{"formula": "aqueous cleavage of the Si-N bond of SiF3-NHSiH3 (a cluster model of silicon nitride) by NH2OH (by its O)", "case": "3 further explicit waters, etchant at 1 mol/L, associative path", "xc": "ωB97M-V/C-PCM//B3LYP-D4", "remark": "this method missed its lab check; another path, with a much lower barrier, may be taken instead; ωB97M-V's Si-N barriers are far below those from measured etch rates", "Δ‡G at 25 °C (greatest increase from the reactants or any preceding local minimum) [kJ mol⁻¹]": 38.7, "common logarithm of the transition-state theory (TST) rate per bond per second in 1 molar etchant at 25 °C": 6.0}
{"formula": "bare β-Si3N4(0001)", "case": "band of the antisymmetric C-H stretch of CH3 bonded to N (mixed with the symmetric C-H stretch of CH3 bonded to C; the lower in wavenumber of 2 such; 2 modes per cell) at the reacting site after the step Hf(NEtMe)4 → Hf(NEtMe)3* + NEtMe*, 1.5 nm² cell", "xc": "PBEsol", "remark": "not checked against measurements; the product may have lower forms; rough, from few k-points", "per-cell infrared absorption intensity summed over x and y in the surface plane [km/mol]": 81}
{"formula": "Ge–H bond-breaking reaction of SiGe with HF in aqueous media (cluster model: GeH(SiH3)(OH)–H)", "case": "3 further explicit waters, etchant at 1 mol/L, associative path", "xc": "LC-ωPBE-D3(BJ)/SMD//B3LYP-D4", "remark": "this method missed its lab check; the change with temperature is unreliable; ωB97M-V's barriers for Ge and SiGe are far above those from measured etch rates", "common logarithm of the transition-state theory (TST) rate per bond per second in 1 molar etchant at 80 °C": -7.9}
{"formula": "clean Ru(0001) surface", "case": "Al atom (bonded to 3 Cl, and to 3 Ru of the surface) of intact adsorbed AlCl3, coverage 0.99 per nm²", "xc": "RPBE ΔSCF on r2SCAN+rVV10 geometries", "remark": "not checked against measurements; at best metastable, as a reacted form is lower", "aluminum 2p3/2 core-electron binding energy shift (ΔCEBE) from Al bonded to 3 Cl in gaseous AlCl3, after addition of the work function of the surface without adsorbate [eV]": -4.01}
{"formula": "amorphous indium gallium zinc oxide with an atomic ratio of In:Ga:Zn = 1:1:4", "case": "Zn atom (bonded to 5 O; to 4 O without the defect; 3.79 Å from the defect) at an O vacancy holding one H (charge -1; as H on metal; the missing O was bonded to 1 In and 3 Zn; nearest metals Ga at 1.5 Å, In at 1.8 Å, Zn at 2.5 Å, Zn at 2.6 Å and Zn at 3.3 Å)", "xc": "r2SCAN", "remark": "such values missed their lab check; a learned potential made the glass; metals trap two of the electrons, and in HSE06 such forms are almost never as stable as charge +1", "zinc-67 quadrupolar coupling C_Q [MHz]": 15.7, "η (EFG)": 0.52}
{"formula": "the gas-phase dissociative electron attachment e⁻ + GaMe3(PMe3) → GaMe2(PMe3) + CH3⁻", "xc": "PBE0-D3(BJ)//ωB97X-D3(BJ)", "remark": "not checked against measurements", "thermochemical threshold Eth(0 K) [eV]": 3.21}
{"formula": "diamond (carbon)", "case": "Li at a substitutional site (Li_C), in its lowest form at each charge", "xc": "r2SCAN", "remark": "the spin is unsure", "E(0/-) - E_VBM [eV]": 1.89, "∂(ε(0/-1) − E_VBM)/∂P [meV/GPa]": -2, "pressure coefficient of EC − ε(0/-1) [meV/GPa]": 7}
{"formula": "a-SiO2", "case": "one Ne atom, at one cell's bottleneck, in a ring of 6 Si and 6 O atoms, centred 2.3 Å from the nearest atom of the undisturbed glass, closest contact Ne to O 2.51 Å", "xc": "rev-vdW-DF2 on r2SCAN+rVV10 geometries", "remark": "not checked against measurements; a learned potential made the glass", "permeation energy barrier ΔE_perm (top of the easiest pathway through the glass, with the free gas as zero) [eV]": 0.42, "diffusion barrier (highest point on the lowest-barrier path through the glass, relative to the lowest-energy site) [eV]": 0.53}
{"formula": "unsupported 8-cation-layer (011) slab cleaved from ferroelectric o-ZrO2 (Pca21)", "case": "polar axis c, with 2 H2O taken up on each face and 1 × (H⁺ taken off on the positive face and H⁺ added on the negative face) per 38 Å² cell", "xc": "r2SCAN+rVV10", "remark": "not checked against measurements", "average M–O_3c bond length on the negative polar face [angstrom]": 2.10, "mean QTAIM charge of O coordinated by 3 cations at the negative-polarization surface [e]": -1.30, "avg. OH–cation bond length (OH bound to 1 cation, negative polar face) [angstrom]": 2.08, "average net Bader charge of 1-fold cation-coordinated OH at the negative polar surface [e]": -0.69, "average bond length of OH coordinated to 2 cations on the negatively polarized surface [angstrom]": 2.26, "average Bader charge of OH coordinated to 2 cations on the negatively polarized surface [e]": -0.73}
{"formula": "CH3NH2* → CH3* + NH2* on Si-terminated RhSi(011) (MnP type, lattice parameters b < a < c)", "xc": "rev-vdW-DF2", "C–N distance in the transition state, breaking bond [angstrom]": 2.29, "magnitude of the imaginary frequency at the transition state in the rigid-slab approximation [cm-1]": 471, "Q_ads^TS (Bader, net) [e]": -0.43, "E_ZPE(TS) − E_ZPE(IS) [eV]": -0.18}
{"formula": "clean Pt(111) surface", "case": "one impact of a neutral 6.8 eV Xe atom, incident at 30° from the normal, on a line that passes 1.18 Å from Pt at the top and 1.58 Å from Pt at the top, slab at 0 K, depths below the host's highest atom, negative above it", "xc": "r2SCAN molecular dynamics", "remark": "one trajectory, not a mean", "instantaneous projectile kinetic energy (t = 1.3 fs) [eV]": 6.87, "instantaneous projectile kinetic energy (t = 24 fs) [eV]": 6.92, "instantaneous projectile kinetic energy (t = 44.4 fs) [eV]": 6.85, "instantaneous projectile kinetic energy (t = 65.1 fs) [eV]": 6.34, "instantaneous projectile kinetic energy (t = 88.1 fs) [eV]": 3.40, "instantaneous projectile kinetic energy (t = 93.9 fs) [eV]": 2.51}
{"formula": "amorphous HfO2 with 6.7 F/nm²", "case": "reaction HfH3* + F* + H2(g) → HfH4* + HF(g) at a top Hf atom (originally bonded to 5 F and 1 O), 1.19 nm² cell", "xc": "ωB97M-V//r2SCAN+rVV10", "remark": "not checked against measurements; one patch of a glass that a learned potential made; the surface is metastable, as it has a lower form", "reaction energy of ligand uptake [eV]": 2.14}
{"formula": "Ir(111) clean surface", "case": "reaction NMe2* → MeN=CH2* + H* (ligand's decomposition on a metal; following HNMe2 → NMe2* + H), 1.02 nm² cell", "xc": "rev-vdW-DF2//r2SCAN+rVV10", "forward reaction barrier, Ea,fwd [eV]": 0.42, "reverse activation energy [eV]": 0.72}
{"formula": "gas-phase silylation IrCp(CO)2 + SiH4 → Ir(SiH3)(CO)2 + CpH", "xc": "r2SCAN-D4//ωB97X-D3(BJ)", "remark": "not checked against measurements; a lower saddle may exist", "singlet TS enthalpy at 298 K with respect to the isolated reactants (step 2 of 2) [kJ mol⁻¹]": 101.6}
{"formula": "the aqueous equilibrium [CeF5]²⁻ + F⁻ ⇌ [CeF6]³⁻", "xc": "PBE0-D3(BJ)/SMD//B3LYP-D4 with no outer waters", "remark": "the same calculation in ωB97M-V/SMD missed its lab check; the method's mean absolute error on like measurements is 8.8 log units", "log10 of the stability constant at 25 °C": 4.7}
{"formula": "corundum (aluminum(III) oxide)", "case": "interstitial P atom (P_i), charge +3, no free-carrier scattering, 1e20 defects/cm³", "xc": "HSE06 (partly with r2SCAN force constants) + T-matrix and Boltzmann transport", "remark": "the same calculation in r2SCAN missed its lab check on dopants that give free carriers; the defect's scattering is probably a little low", "300 K lattice thermal conductivity k⊥c [W/(m K)]": 25.7, "lattice contribution to the thermal conductivity in the c direction at room temperature [W/(m K)]": 26.9}